Calculated properties

* gaseous BO2, name: boron dioxide: ωB97X-D3(BJ) B–O distance (center to ligand) 1.261 Å, oxygen–boron–oxygen angle 180 °
* scandium trialuminide, (112) surface, L12 structure, unreconstructed, vicinal to (111), second lowest-energy edge termination in PBEsol at midway chemical potentials, whose least coordinated atom is Al with 7 neighbours, with 0.33 fewer Sc atoms per period than the crystal and its terraces would have: LDA on rescaled PBEsol geometries (remark: not checked against measurements) work function φ 4.27 eV
* gaseous GeH2(OMe)2⁻, doublet, anion of: dimethoxygermane: ωB97X-D3(BJ) (remark: the ion is at best metastable) net atomic charge of germanium in the Hirshfeld scheme 0.13 e, charge from Hirshfeld population analysis on each terminal H bound to the central Ge -0.12 e, stockholder (Hirshfeld) charge per MeO ligand -0.44 e, Hirshfeld spin density on Ge 0.59, lowest Hirshfeld atomic spin population of any monatomic H ligand on the central Ge 0.02, maximum integrated Hirshfeld spin density on one terminal H atom directly bound to the central Ge 0.03
* CaTiO3 in the perovskite structure with 1 La and 1 Al substituting for Ca and Ti, respectively, per 8 f.u., one stress-free quasi-random supercell, space group: P1, pseudocubic axes: a ≤ b ≤ c, single domain, temperature: 0 K, strain: fixed: r²SCAN+rVV10 with PBEsol's Born charges and ε∞ (remark: this method missed its lab check; a very soft mode makes the permittivity uncertain along one axis; functionals disagree over twofold along one direction; the cell is polar, so this may be a frozen ferroelectric's response; r2SCAN+rVV10 overestimates undoped CaTiO3's permittivity) lowest principal static k-value 192, second-largest principal static dielectric constant 214, static dielectric constant κ along the highest-permittivity principal axis 342
* monoclinic ZrO2, space group P21/c, doped with aluminum (6.25% of cation sites) and containing 1.56% compensating oxygen vacancies, lattice-matched to the polar phase's (111) plane under +2% biaxial strain, own minimum-energy orientation, cation disorder from a single Zr30Al2O63 SQS: r²SCAN+rVV10 average Bader charge of Al 2.59 e, average Bader charge of Zr 2.68 e, average Bader charge of O -1.36 e
* adsorbed CH3C(C)NC on Ni(111): rev-vdW-DF2 shortest adsorbate-to-substrate C–Ni bond distance 1.88 Å, d_max(C-N) within the adsorbate 1.36 Å, longest carbon-carbon bond length in the adsorbate 1.49 Å, internal C-H bond length of the adsorbate 1.10 Å
* amorphous HfO2 with 6.7×10¹⁴ OH/cm², reaction O-H* + HfCl4 → O-HfCl3* + HCl at a full inhibitor layer of trimethoxy(phenyl)silane (bound by SiPh(OMe)3 + H* → SiC8H11O2* + CH4O; 2.5 per nm²), less one molecule per cell,, 1.19 nm² surface unit cell, gas-phase pressure of 10 Pa: transition-state theory on rev-vdW-DF2//r²SCAN+rVV10 (remark: not checked against measurements; one patch of a glass that a learned potential made; the reference layer relaxed to a lower form; with estimated vibrations) log10 of the net turnover frequency in s⁻¹ at 150 °C, neglecting competing reactions -6.1, log10 of the net turnover frequency in s⁻¹ at 250 °C, neglecting competing reactions -2.5, log10 of the net turnover frequency in s⁻¹ at 350 °C, neglecting competing reactions 0.0
* silicon vacancy close to the Si(001)/HfO2 interface, 3.1 Å into the Si from interface 1, the upper (001) face of Si against HfO2, at a site bonded to 4 Si, Fermi level at the VBM of Si, against Si: r2SCAN (remark: one site in one model; not checked against measurements) E_form(q = -1) 4.21 eV, E_form(q = -2) 4.98 eV
* alpha-quartz SiO2 (P3221), B on Si's site next to interstitial H, charge +1, spin 1/2, about C1 symmetry: PBEsol on HSE06 geometries (remark: HSE06, which gave the structure, may spread the hole too far) total spin-up minus spin-down population of the B atoms -0.01 electrons, total spin-up minus spin-down population of the H atoms 0.00 electrons, total spin-up minus spin-down population of the O atoms 1.02 electrons, total spin-up minus spin-down population of the Si atoms -0.01 electrons
* gaseous Ni(CO)2(CNMe), name: dicarbonyl(methyl isocyanide)nickel: ωB97M-V//ωB97X-D3(BJ) Ni(3d) character of the hole left by vertical ionisation 78 %, C(2p) character of the hole left by vertical ionisation 7 %, RMS radius of the orbital vacated by vertical ionization 1.2 Å
* two-atom system of uncharged Rb and Pt in free space, lowest electronic state found, classical scattering, repulsive part of the potential, vs. center-of-mass energy: scalar-relativistic ωB97M-V (remark: not checked against measurements) diffusion cross-section Q⁽¹⁾ at E = 100 eV 5.00 Å², diffusion cross-section Q⁽¹⁾ at E = 300 eV 3.30 Å², diffusion cross-section Q⁽¹⁾ at E = 1000 eV 1.91 Å², diffusion cross-section Q⁽¹⁾ at E = 3000 eV 1.05 Å²
* orthorhombic iridium monosilicide (Pnma), silicon monovacancy: RPBE (remark: the same calculation in r2SCAN missed its lab check on diffusion in compounds; the perfect crystal would probably distort at 0 K; the crystal distorts easily, so it may depend on the cell; may not be converged with the cell's size) effective formation energy at 300 °C and exact stoichiometry 1.75 eV
* monoclinic zirconia (P21/c), oxygen–zirconium divacancy, charge -3, spin 1/2, on the O site with 3 Zr at a mean 2.09 Å, about C1 symmetry, nucleus: O with 4 Zr at 2.12 to 2.28 Å, 4.93 Å from the atom with the most spin: r²SCAN on HSE06 geometries N↑ − N↓ in the atom's Voronoi cell 0.010 electrons
* CH2OH adsorbed on Mo(110) precovered with 7.1 F per nm², 1.12 nm² cell: optB88-vdW//rev-vdW-DF2 (remark: the same calculation in rev-vdW-DF2 missed its lab check on clean surfaces; the layer rearranges into a higher form than its reference, and a lower one may exist) formation energy relative to CH4(g), H2O(g) and H2(g) 0.88 eV, change in E_ads with respect to the pristine surface (positive = less strongly bound) 0.40 eV
* wurtzite AlN with 16.7% Mg and 8.33% Ta on the cation sublattice, (0001) film, -3% biaxial strain, one Al36Mg8Ta4N48 SQS: PBEsol (remark: the same calculation in r2SCAN+rVV10 missed its lab check) kt2 (electromechanical coupling) 4.4 %
* wurtzite GaN with charge-compensating vacancies on 2.08% of cation sites and 2.08% of N sites, Ga47N47 supercell, zero stress: HSE06 κ⊥ (static, perpendicular to c, fixed strain) 9.29, κ33 (static, fixed strain) 10.63